Computed values

- a-Si3N4 whose surface holds 4.3 F and 4.3 NH per nm², N atom (bonded to 2 H and C, and to Si of the surface; donating an H bond to N) of intact adsorbed aniline, adsorption density 0.86 nm⁻²: HSE06 ΔSCF on r2SCAN+rVV10 geometries (remark: its lab check passed, but had no case like this; one small patch, and a learned potential made the glass; the surface is metastable, as it has a lower form) N 1s binding energy (referenced to the vacuum level of the adsorbate-free surface, calibrated to one measured line) 405.62 eV, N 1s binding energy shift relative to the substrate peak 2.71 eV
- fluorine-terminated m-HfO2(001) with a bridging F density of 7.6 nm⁻², N atom (bonded to 2 C and Hf, and to Hf of the surface; one of 2 alike) of intact adsorbed HfCp(NMe2)3, adsorption density 0.95 nm⁻²: HSE06 ΔSCF on r2SCAN+rVV10 geometries (remark: its lab check passed, but had no case like this; one of several forms of this termination; the surface is metastable, as it has a lower form) N 1s binding energy (referenced to the vacuum level of the adsorbate-free surface, calibrated to one measured line) 403.55 eV